Calculated properties

α-aluminum trifluoride | r2SCAN | elastic constant (C11): 119 GPa | elastic constant (C12): -44.4 GPa | elastic constant (C13): 34.3 GPa | elastic constant (C33): 190 GPa | elastic constant (C44): 86.4 GPa | elastic constant (C14): -32.0 GPa
MgPd14Sn (P4/mmm) | r2SCAN | elastic constant (C11): 251 GPa | elastic constant (C12): 104 GPa | elastic constant (C13): 157 GPa | elastic constant (C33): 200 GPa | elastic constant (C44): 74.3 GPa | elastic constant (C66): 25.1 GPa
Sc6Ru5Pt (Cmmm) | r2SCAN | elastic constant (C44): 52.8 GPa | elastic constant (C55): 53.4 GPa | elastic constant (C66): 88.9 GPa
YIn3S6 (P21/m) | r2SCAN | elastic constant (C11): 125 GPa | elastic constant (C12): 56.6 GPa | elastic constant (C13): 51.8 GPa | elastic constant (C22): 136 GPa | elastic constant (C23): 37.1 GPa | elastic constant (C33): 98.8 GPa